First-principles data

Formula & Case & Functional & Remark & Result \\
\hline
single gas-phase pair of neutral Ar and Tc atoms & zero of energy at infinitely separated atoms, lowest electronic state obtained & scalar-relativistic MP2 & not checked against measurements & pair potential V(r) at r = 1.3 Å 34.43 eV; pair potential V(r) at r = 1.4 Å 23.26 eV; pair potential V(r) at r = 1.5 Å 15.80 eV; pair potential V(r) at r = 1.6 Å 10.78 eV; pair potential V(r) at r = 1.8 Å 5.529 eV; pair potential V(r) at r = 2 Å 2.778 eV \\
single gas-phase pair of neutral He and Zr atoms & zero of energy at infinitely separated atoms, lowest electronic state obtained & scalar-relativistic PBE0 & not checked against measurements & pair potential V(r) at r = 0.7 Å 75.26 eV; pair potential V(r) at r = 0.8 Å 47.96 eV; pair potential V(r) at r = 0.9 Å 31.37 eV; pair potential V(r) at r = 1 Å 20.68 eV; pair potential V(r) at r = 1.1 Å 13.57 eV; pair potential V(r) at r = 1.2 Å 8.807 eV \\
single gas-phase pair of neutral Y and Zr atoms & zero of energy at infinitely separated atoms, lowest electronic state obtained & scalar-relativistic LDA & not checked against measurements & pair potential V(r) at r = 0.3 Å 9633.0 eV; pair potential V(r) at r = 0.35 Å 6441.3 eV; pair potential V(r) at r = 0.4 Å 4539.5 eV; pair potential V(r) at r = 0.45 Å 3284.3 eV; pair potential V(r) at r = 0.5 Å 2343.0 eV; pair potential V(r) at r = 0.6 Å 1280.4 eV \\
single gas-phase pair of neutral Sc and As atoms & zero of energy at infinitely separated atoms, lowest electronic state obtained & scalar-relativistic Hartree-Fock & not checked against measurements & pair potential V(r) at r = 0.25 Å 7601.1 eV; pair potential V(r) at r = 0.3 Å 4938.3 eV; pair potential V(r) at r = 0.35 Å 3397.5 eV; pair potential V(r) at r = 0.4 Å 2439.7 eV; pair potential V(r) at r = 0.45 Å 1729.0 eV; pair potential V(r) at r = 0.5 Å 1235.0 eV \\
single gas-phase pair of neutral B and Bi atoms & zero of energy at infinitely separated atoms, lowest electronic state obtained & scalar-relativistic Hartree-Fock & not checked against measurements; lacks spin-orbit coupling, which matters here & pair potential V(r) at r = 1.4 Å 11.83 eV; pair potential V(r) at r = 1.5 Å 7.613 eV; pair potential V(r) at r = 1.6 Å 4.767 eV; pair potential V(r) at r = 1.8 Å 1.130 eV; pair potential V(r) at r = 2 Å -0.137 eV \\
single gas-phase pair of neutral Sr and Y atoms & zero of energy at infinitely separated atoms, lowest electronic state obtained & scalar-relativistic r²SCAN & not checked against measurements & pair potential V(r) at r = 0.7 Å 738.7 eV; pair potential V(r) at r = 0.8 Å 469.6 eV; pair potential V(r) at r = 0.9 Å 308.5 eV; pair potential V(r) at r = 1 Å 206.3 eV; pair potential V(r) at r = 1.1 Å 139.9 eV; pair potential V(r) at r = 1.2 Å 95.45 eV \\
single gas-phase pair of neutral F and Tc atoms & zero of energy at infinitely separated atoms, lowest electronic state obtained & scalar-relativistic Hartree-Fock & not checked against measurements & pair potential V(r) at r = 1.1 Å 30.18 eV; pair potential V(r) at r = 1.2 Å 18.87 eV; pair potential V(r) at r = 1.3 Å 10.56 eV; pair potential V(r) at r = 1.4 Å 5.125 eV; pair potential V(r) at r = 1.5 Å 1.804 eV; pair potential V(r) at r = 1.6 Å -0.623 eV \\
an isolated pair of neutral Rh and Tl atoms & lowest electronic state found, relative to the separate atoms & scalar-relativistic LDA & not checked against measurements & pair potential V(r) at r = 0.4 Å 8132.1 eV; pair potential V(r) at r = 0.45 Å 5668.6 eV; pair potential V(r) at r = 0.5 Å 4070.8 eV; pair potential V(r) at r = 0.6 Å 2250.8 eV; pair potential V(r) at r = 0.7 Å 1296.9 eV; pair potential V(r) at r = 0.8 Å 762.1 eV \\
single gas-phase pair of neutral O and Ni atoms & zero of energy at infinitely separated atoms, lowest electronic state obtained & scalar-relativistic r²SCAN & not checked against measurements & pair potential V(r) at r = 0.9 Å 39.52 eV; pair potential V(r) at r = 1 Å 21.00 eV; pair potential V(r) at r = 1.1 Å 9.541 eV; pair potential V(r) at r = 1.2 Å 2.669 eV; pair potential V(r) at r = 1.3 Å -1.237 eV; pair potential V(r) at r = 1.4 Å -3.277 eV \\
single gas-phase pair of neutral K and Sb atoms & zero of energy at infinitely separated atoms, lowest electronic state obtained & scalar-relativistic ωB97M-V & not checked against measurements & pair potential V(r) at r = 0.6 Å 1007.7 eV; pair potential V(r) at r = 0.7 Å 597.2 eV; pair potential V(r) at r = 0.8 Å 374.1 eV; pair potential V(r) at r = 0.9 Å 247.0 eV; pair potential V(r) at r = 1 Å 168.1 eV; pair potential V(r) at r = 1.1 Å 116.0 eV \\
an isolated pair of neutral Kr and Hf atoms & lowest electronic state found, relative to the separate atoms & scalar-relativistic Hartree-Fock & not checked against measurements & pair potential V(r) at r = 0.35 Å 8853.0 eV; pair potential V(r) at r = 0.4 Å 6039.0 eV; pair potential V(r) at r = 0.45 Å 4259.5 eV; pair potential V(r) at r = 0.5 Å 3065.8 eV; pair potential V(r) at r = 0.6 Å 1608.0 eV; pair potential V(r) at r = 0.7 Å 900.4 eV \\
single gas-phase pair of neutral Y and Xe atoms & zero of energy at infinitely separated atoms, lowest electronic state obtained & scalar-relativistic MP2 & not checked against measurements & pair potential V(r) at r = 1.5 Å 49.33 eV; pair potential V(r) at r = 1.6 Å 35.12 eV; pair potential V(r) at r = 1.8 Å 18.00 eV; pair potential V(r) at r = 2.2 Å 4.930 eV; pair potential V(r) at r = 2.4 Å 2.532 eV; pair potential V(r) at r = 2.6 Å 1.320 eV \\
single gas-phase pair of neutral Be and Ca atoms & zero of energy at infinitely separated atoms, lowest electronic state obtained & scalar-relativistic Hartree-Fock & not checked against measurements & pair potential V(r) at r = 0.07 Å 10279.5 eV; pair potential V(r) at r = 0.1 Å 6101.1 eV; pair potential V(r) at r = 0.125 Å 4307.7 eV; pair potential V(r) at r = 0.15 Å 3205.4 eV; pair potential V(r) at r = 0.2 Å 1954.7 eV; pair potential V(r) at r = 0.25 Å 1272.8 eV \\
an isolated pair of neutral V and Bi atoms & lowest electronic state found, relative to the separate atoms & scalar-relativistic r²SCAN & not checked against measurements & pair potential V(r) at r = 0.7 Å 790.9 eV; pair potential V(r) at r = 0.8 Å 476.8 eV; pair potential V(r) at r = 0.9 Å 302.3 eV \\
free pair of neutral cobalt atoms & zero of energy at infinitely separated atoms, lowest electronic state obtained & scalar-relativistic LDA & not checked against measurements & pair potential V(r) at r = 0.25 Å 7803.5 eV; pair potential V(r) at r = 0.3 Å 5034.4 eV; pair potential V(r) at r = 0.35 Å 3426.6 eV; pair potential V(r) at r = 0.4 Å 2410.5 eV; pair potential V(r) at r = 0.45 Å 1650.0 eV; pair potential V(r) at r = 0.5 Å 1146.0 eV \\
single gas-phase pair of neutral As and In atoms & zero of energy at infinitely separated atoms, lowest electronic state obtained & scalar-relativistic Hartree-Fock & not checked against measurements & pair potential V(r) at r = 2.2 Å 0.660 eV; pair potential V(r) at r = 2.4 Å -0.193 eV \\
single gas-phase pair of neutral S and Te atoms & zero of energy at infinitely separated atoms, lowest electronic state obtained & scalar-relativistic ωB97M-V & not checked against measurements; the basis may hold a barely bound electron too tightly & pair potential V(r) at r = 0.4 Å 2798.3 eV \\
an isolated pair of neutral Ca and Lu atoms & lowest electronic state found, relative to the separate atoms & scalar-relativistic Hartree-Fock & not checked against measurements & pair potential V(r) at r = 0.3 Å 8147.2 eV; pair potential V(r) at r = 0.35 Å 5423.0 eV; pair potential V(r) at r = 0.4 Å 3725.6 eV; pair potential V(r) at r = 0.45 Å 2597.0 eV; pair potential V(r) at r = 0.5 Å 1848.9 eV; pair potential V(r) at r = 0.6 Å 1009.7 eV \\
single gas-phase pair of neutral Co and Hg atoms & zero of energy at infinitely separated atoms, lowest electronic state obtained & scalar-relativistic LDA & not checked against measurements & pair potential V(r) at r = 2.4 Å -0.828 eV \\
single gas-phase pair of neutral Ta and Tl atoms & zero of energy at infinitely separated atoms, lowest electronic state obtained & scalar-relativistic Hartree-Fock & not checked against measurements & pair potential V(r) at r = 1 Å 336.1 eV; pair potential V(r) at r = 1.1 Å 215.1 eV \\
single gas-phase pair of neutral S and Nb atoms & zero of energy at infinitely separated atoms, lowest electronic state obtained & scalar-relativistic Hartree-Fock & not checked against measurements & pair potential V(r) at r = 1.1 Å 76.25 eV; pair potential V(r) at r = 1.2 Å 49.63 eV; pair potential V(r) at r = 1.3 Å 32.07 eV; pair potential V(r) at r = 1.4 Å 20.03 eV; pair potential V(r) at r = 1.5 Å 11.93 eV; pair potential V(r) at r = 1.6 Å 6.414 eV \\
single gas-phase pair of neutral In and Lu atoms & zero of energy at infinitely separated atoms, lowest electronic state obtained & scalar-relativistic ωB97M-V & not checked against measurements & pair potential V(r) at r = 0.9 Å 410.9 eV; pair potential V(r) at r = 1 Å 257.8 eV; pair potential V(r) at r = 1.1 Å 167.3 eV; pair potential V(r) at r = 1.2 Å 110.8 eV; pair potential V(r) at r = 1.3 Å 74.31 eV; pair potential V(r) at r = 1.4 Å 50.20 eV \\
single gas-phase pair of neutral Ar and Hg atoms & zero of energy at infinitely separated atoms, lowest electronic state obtained & scalar-relativistic r²SCAN & not checked against measurements & pair potential V(r) at r = 1.3 Å 49.76 eV; pair potential V(r) at r = 1.4 Å 34.31 eV; pair potential V(r) at r = 1.5 Å 23.85 eV; pair potential V(r) at r = 1.6 Å 16.73 eV; pair potential V(r) at r = 1.8 Å 8.471 eV; pair potential V(r) at r = 2 Å 4.422 eV \\
single gas-phase pair of neutral Na and Sc atoms & zero of energy at infinitely separated atoms, lowest electronic state obtained & scalar-relativistic r²SCAN & not checked against measurements & pair potential V(r) at r = 2.6 Å -0.112 eV; pair potential V(r) at r = 2.8 Å -0.251 eV \\
single gas-phase pair of neutral P and Ni atoms & zero of energy at infinitely separated atoms, lowest electronic state obtained & scalar-relativistic MP2 & not checked against measurements & pair potential V(r) at r = 1.1 Å 30.02 eV; pair potential V(r) at r = 1.2 Å 17.32 eV \\
single gas-phase pair of neutral P and Cr atoms & zero of energy at infinitely separated atoms, lowest electronic state obtained & scalar-relativistic MP2 & not checked against measurements & pair potential V(r) at r = 0.5 Å 761.2 eV; pair potential V(r) at r = 0.6 Å 450.6 eV; pair potential V(r) at r = 0.7 Å 282.2 eV; pair potential V(r) at r = 0.8 Å 171.9 eV; pair potential V(r) at r = 0.9 Å 102.5 eV; pair potential V(r) at r = 1 Å 62.77 eV \\
single gas-phase pair of neutral Sr and Ru atoms & zero of energy at infinitely separated atoms, lowest electronic state obtained & scalar-relativistic PBE0 & not checked against measurements & pair potential V(r) at r = 0.8 Å 503.6 eV; pair potential V(r) at r = 0.9 Å 307.0 eV; pair potential V(r) at r = 1 Å 186.5 eV; pair potential V(r) at r = 1.1 Å 114.1 eV; pair potential V(r) at r = 1.2 Å 70.14 eV; pair potential V(r) at r = 1.3 Å 42.88 eV \\
single gas-phase pair of neutral Cl and Ba atoms & zero of energy at infinitely separated atoms, lowest electronic state obtained & scalar-relativistic PBE0 & not checked against measurements & pair potential V(r) at r = 0.25 Å 9742.4 eV; pair potential V(r) at r = 0.3 Å 6407.3 eV; pair potential V(r) at r = 0.35 Å 4314.6 eV; pair potential V(r) at r = 0.4 Å 3027.4 eV; pair potential V(r) at r = 0.45 Å 2203.8 eV; pair potential V(r) at r = 0.5 Å 1652.0 eV \\
single gas-phase pair of neutral Ru and Hg atoms & zero of energy at infinitely separated atoms, lowest electronic state obtained & scalar-relativistic PBE0 & not checked against measurements & pair potential V(r) at r = 2.6 Å -0.202 eV \\
single gas-phase pair of neutral Sn and Hf atoms & zero of energy at infinitely separated atoms, lowest electronic state obtained & scalar-relativistic Hartree-Fock & not checked against measurements & pair potential V(r) at r = 0.9 Å 435.9 eV; pair potential V(r) at r = 1 Å 277.1 eV \\
single gas-phase pair of neutral Sb and Lu atoms & zero of energy at infinitely separated atoms, lowest electronic state obtained & scalar-relativistic CCSD(T) & not checked against measurements & pair potential V(r) at r = 1.1 Å 181.5 eV; pair potential V(r) at r = 1.2 Å 120.6 eV; pair potential V(r) at r = 1.3 Å 80.36 eV; pair potential V(r) at r = 1.4 Å 53.28 eV; pair potential V(r) at r = 1.5 Å 35.30 eV; pair potential V(r) at r = 1.6 Å 23.30 eV \\
single gas-phase pair of neutral Sc and Se atoms & zero of energy at infinitely separated atoms, lowest electronic state obtained & scalar-relativistic CCSD(T) & not checked against measurements & pair potential V(r) at r = 0.25 Å 7784.1 eV; pair potential V(r) at r = 0.3 Å 5066.7 eV; pair potential V(r) at r = 0.35 Å 3495.4 eV; pair potential V(r) at r = 0.4 Å 2503.8 eV; pair potential V(r) at r = 0.45 Å 1761.3 eV; pair potential V(r) at r = 0.5 Å 1262.3 eV \\